Computed values

[HSE06] w-aluminum nitride, calcium atom occupying an aluminum lattice site complexed with a calcium atom occupying an aluminum lattice site, charge 0, spin 1, about C1 symmetry, nucleus: Al with 4 N at 1.84 to 1.89 Å, 1.84 Å from the atom with the most spin, mean of 2 alike: quadrupole coupling constant CQ(²⁷Al) = 4.39 MHz, asymmetry parameter η = 0.68, spin-up minus spin-down electron count in the atom's Voronoi cell = -0.002 electrons, spin-up minus spin-down s occupation in the atom's PAW sphere = -0.003 electrons, net p-electron spin within the atom's projector augmented-wave sphere = -0.006 electrons, integrated d spin density inside the atomic PAW sphere = 0.004 electrons